Simulation summary

Task: estimate the r2SCAN+rVV10 result for PtAuAl3 in P3m1 (wavelength: 633, thickness: 10).
Answer: chroma C* 3, share of sunlight that a flat surface absorbs 48 %, share of daylight that a film 10 nm thick passes 21 % and width of the hyperbolic range of photon energy 0.00 eV

Task: estimate the DFT-r2SCAN result for As1 Gd1 Se1 in No. 129 (wavelength: 633, thickness: 10).
Answer: chroma C* 19, share of sunlight that a flat surface absorbs 48 %, transmittance of daylight through a film 10 nm thick 65 %, width of the hyperbolic range of photon energy 1.72 eV and contrast of the reflectance between polarisations at 633 nm 32 points